When the magnesium–hydrogen complex (Mg_Ga–Hᵢ) in α-gallium nitride (charge state 0, Cs symmetry) is calculated with HSE06 at r2SCAN's lattice, the hydrogen–nitrogen bond distance in the defect center is 1.026 Å and the H···A distance (A = nearest acceptor faced by the defect H, here N) is 2.249 Å.